Calculated properties

| formula | space group | case | theory | remark | result |
|---|---|---|---|---|---|
| Ti2Ge | P4/nmm | neutral Ti vacancy (8-fold site), 24-atom cell, Ti-rich | TM | doubtful: it includes the strain energy of another functional's geometry | formation energy 1.81 eV |
| Zr$_{2}$BN | Cmcm, #63 | (001) surface, 9.5 Å thick layer | r²SCAN | - | computed band gap 0.00 eV |
| ZrCuGe | Pnma, #62 | Ti$_{Zr}$ center, on 1 of 8 sublattice sites | r²SCAN | - | electronic density of states near the Fermi level (within about 0.4 eV) 0.427 states/eV per atom |
| MgAu6In | P-6m2 | neutral O interstitial, 24-atom cell, from the pure elements | GGA-PBEsol | doubtful | formation energy -0.25 eV |
| Cd$_{4}$MnS$_{4}$Se | I$\bar{4}$, #82 | (100) surface, 13.8 Å thick layer | HSE | - | total magnetic moment per atom 0.50 μ_B/atom |
| Ni6ZnCdO14 | R3 | - | GAM | - | ΔH$_{f}$ -0.38 eV atom⁻¹ |
| NiS$_{2}$ | P2$_{1}$/c, #14 | 2D slab, 1 monolayer | optB88-vdW | - | computed smallest direct gap 1.266 eV |
| MgAuO2 | Cmmm | - | r²SCAN | doubtful: two programs disagree under PBEsol | ΔH$_{f}$ -1.55 eV atom⁻¹ |
| Sc$_{6}$Te$_{3}$SeS$_{2}$ | C2/m, #12 | neutral Va$_{Te}$ center (site 1 of 2), 36-atom supercell, elemental reference states | r²SCAN+SOC | doubtful: it includes the strain energy of another functional's geometry | formation energy 3.50 eV |
| NbW$_{2}$Mo$_{8}$ | C2/m, #12 | (100) surface, 11.2 Å thick layer | vdW-DF2 | doubtful: it includes the strain energy of another functional's geometry | specific surface energy 2.95 J m-2 |
| La10In3Sb3 | P-62m | neutral Sb vacancy, 32-atom cell, from the pure elements | HSE | doubtful: it includes the strain energy of another functional's geometry | formation energy 4.07 eV |
| TlSe-type In$_{0.5}$Ga$_{0.5}$Se | - | neutral He$_{i}$ center, 32-atom supercell, elemental reference states | TM | doubtful: it includes the strain energy of another functional's geometry | formation energy 0.67 eV |